According to r2SCAN + Boltzmann transport with electron-phonon scattering, orthorhombic MoCo₂B₄ [Immm] (c > b > a) (remark: this method missed its lab check on Hall coefficients for a constant mean free path; may not be converged) has an ordinary weak-field Hall coefficient at 295 K (negative if electron-like) (field along a) of 0.242 ×10⁻¹⁰ m³/C, an ordinary weak-field Hall coefficient at 295 K (negative if electron-like) (field along b) of -1.62 ×10⁻¹⁰ m³/C, an ordinary weak-field Hall coefficient at 295 K (negative if electron-like) (field along c) of 0.733 ×10⁻¹⁰ m³/C, an ordinary weak-field Hall coefficient at 295 K (negative if electron-like) (averaged over directions) of -0.215 ×10⁻¹⁰ m³/C and a phonon-limited Hall mobility at 295 K (from the means over directions) of 2.0 cm²/(V s). At the PBEsol + Boltzmann transport with a constant mean free path level, tetragonal RbAgF₃ [I4/mcm] (relaxed using the r2SCAN functional) (remark: the same calculation in r2SCAN missed its lab check; the mean Hall coefficient's sign depends on the scattering that is assumed) shows an ordinary weak-field Hall coefficient at 295 K (negative if electron-like) (field along a) of -5.92 ×10⁻¹⁰ m³/C, an ordinary weak-field Hall coefficient at 295 K (negative if electron-like) (field along c) of 3.04 ×10⁻¹⁰ m³/C and an ordinary weak-field Hall coefficient at 295 K (negative if electron-like) (averaged over directions) of -2.93 ×10⁻¹⁰ m³/C.